[DFT (PBEsol)] MgYRh (Pnma), Ag at the Mg position, 1 in 8: energy of substitution = 0.19 eV
[DFT (PBEsol)] In3Ga2AlN6 (P2), C at the N position (next to 2 Ga and 2 In), 1 in 12 (remark: doubtful: it relaxed to a cell whose proportions differ from the given one's by over 8%): energy of substitution = 3.39 eV
[r2SCAN meta-GGA] Mg2Cd5STe6 (Cm), Se substituting for Te (site 5 of 6), 1 in 12: energy of substitution = -0.45 eV
[r2SCAN meta-GGA] HfAsO4F (C2/m), N at the O position (site 1 of 3), 1 in 16: energy of substitution = 4.78 eV
[HSE06 hybrid DFT] Ba8Sr6Ir (R-3), Rb substituting for Ba (12-fold site), 1 in 16: energy of substitution = 0.32 eV
[rMS-RPBEl] HfPt2SSe5 (P3m1), P at the Se position (site 5 of 5), 1 in 20 (remark: doubtful: it includes the strain energy of another functional's geometry): energy of substitution = 2.01 eV
[DFT (PBEsol)] CsCl-type RuSi (Pm-3m), Pt substituting for Si, 1 in 16 (remark: doubtful): energy of substitution = 2.56 eV
[DFT (PBEsol)] Pd13Al9 (P-3m1), Co substituting for Pd (site 1 of 4), 1 in 26: energy of substitution = 1.50 eV